trigonal CdZnTe₂ (space group P3m1, no. 156) was studied in r²SCAN, where its calculated minimum direct energy gap equals 1.253 eV.
trigonal MgZnSSe (space group P3m1, no. 156) was studied in HSE06@PBE, where its calculated minimum direct energy gap equals 3.042 eV.